formula	space group	case	theory	ρ(300 K) [micro-ohm cm]
VTiC	R3m	on the lattice of ZrTiC	GGA-PBEsol	44.7
inverse perovskite Sc3InN	-	-	r2SCAN meta-GGA	21.5